Computed values

Calculations on a Li substitutional on Ga neighboring a Zn substitutional on Ga in wurtzite GaN (total magnetic moment 1 μB for q = -2 and 0 μB for q = -3) with DD-r2SCAN (remark: the pair isn't bound at some charges; such values missed their lab check) yield a free-to-bound emission linewidth at 0 K (electron capture in charge state -2) of 0.46 eV and an emission FWHM at 0 K for hole capture in charge state -3 of 0.40 eV.